Calculated properties

crystal, space group, case, theory, remark, result, measured
Hf2GaAl, Cmmm, -, MACE-MPA-0 (machine-learned potential), -, volume 18.5 Å³ per atom, -
Cd2 Mg5 Te10 Zn3, Pm, -, SevenNet-l3i5 (machine-learned potential), -, bulk modulus 36 GPa, -
arsenic triiodide, -, "cadmium replacing arsenic in a sheet, 1 in 8", DFT (LDA), -, work function 6.33 eV, -
A-type yttrium oxide (0001) surface, -, 5.8 Å film, optB88-vdW, doubtful: it includes the strain energy of another functional's geometry, surface energy 1.02 J/m², "Y2O3 (cubic, Ia-3): mean surface energy 1.66 J/m² (surface enthalpy)"